Simulation summary

a-InGaZnO₄ at a low density of 4.75 g/cm³, O atom (bonded to 1 In and 2 Zn; 3.43 Å from the defect) at an O vacancy (charge 0; the missing O was bonded to 1 In, 1 Ga and 1 Zn; nearest metals In at 1.5 Å, Zn at 1.7 Å, Ga at 2.7 Å, Zn at 2.9 Å and Zn at 3.5 Å) / DFT (r2SCAN) (remark: not checked against measurements; a learned potential made the glass; includes a lasting rearrangement of the glass; with the core hole its sign may differ) / initial-state O 1s binding-energy shift (relative to its element's mean in the defect-free film) -0.49 eV / initial-state O 1s binding-energy shift (relative to the same atom without the defect) -0.42 eV